Computed values

Task: estimate the r²SCAN+rVV10 result for a shorted metal/ZnO/metal structure ((0001)-oriented wurtzite film, Ti(0001) electrodes) (8 cation planes thick, hcp Ti strained to fit the film, single domain) (remark: this method missed its lab check; an electrode reconstructed; an interface reacted; carriers spilled into the film in r2SCAN+rVV10, so barriers and fields reflect a pinned band edge, not the interface; includes any change in the interface's bonding).
Answer: change in the electron barrier on polarization switching (pointing away from the electrode minus toward it) -0.69 eV and effective screening length -0.034 Å

Task: estimate the HISS result for a defect pair of a substitutional Pt atom and a substitutional Se atom in silicon (overall spin moment 1 μB when the defect charge is +1, 2 μB when it is 0) (remark: the spin is unsure).
Answer: mass-weighted displacement ΔQ between the charge states (+1/0) 1.60 amu^½ Å and largest displacement of an atom between the charge states (+1/0) 0.10 Å